Computed values

## Ni₇W in P6̄m2
PET-OMat-S (machine-learned potential) results
remark: without LO-TO splitting
highest zone-center phonon: 287 cm-1

## AlCu₂Ca in R3̄m
MACE-MPA-0 (machine-learned potential) results
remark: without LO-TO splitting
highest zone-center phonon: 327 cm-1

## ZnCu₂Sc₃ in P4/mmm
GGA-PBEsol results
remark: without LO-TO splitting
highest zone-center phonon: 234 cm-1

## Sn₄Au₂Co in C2/m
MACE-MPA-0 (machine-learned potential) results
remark: without LO-TO splitting
highest zone-center phonon: 191 cm-1

## InScS₂ in R3̄m
PET-MAD-S 1.6 (machine-learned potential) results
remark: without LO-TO splitting
highest zone-center phonon: 306 cm-1

## Cu7Cd in Fm-3m
GGA-PBEsol results
remark: without LO-TO splitting
highest zone-center phonon: 266 cm-1

## MoNi in Pm3̄m
LDA results
remark: without LO-TO splitting
highest zone-center phonon: 72 cm-1

## Ni₂PtCoMn₂ in P4mm
GGA-PBEsol results
remark: without LO-TO splitting
highest zone-center phonon: 261 cm-1

## Sc2Cu2S5 in P42/m
PET-OMat-S (machine-learned potential) results
remark: without LO-TO splitting
highest zone-center phonon: 339 cm-1

## Sn₂AgAuCu in P3m1
GGA-PBEsol results
remark: without LO-TO splitting
highest zone-center phonon: 185 cm-1

## Fe₃MnP₄ in Pmm2
GGA-PBEsol results
remark: without LO-TO splitting
highest zone-center phonon: 406 cm-1

## AsCl3 in R-3, at 2 GPa
PET-MAD-S 1.6+D3(BJ) (machine-learned potential) results
remark: without LO-TO splitting
highest zone-center phonon: 390 cm-1